1. Mg4Te3Se (space group P-4m2, no. 115): DD-r2SCANH with spin-orbit coupling lowest direct band-to-band transition energy minus band gap in DD-r2SCANH 0.00 eV